{"compound": "PtFe2", "space_group": "#12", "system": "9 GPa", "method": "r2SCAN meta-GGA", "density of states within about 0.2 eV of the Fermi level [states/eV per atom]": 0.615, "spin polarisation near the Fermi level [%]": -54.95, "largest spin moment on one atom [μB]": 3.006}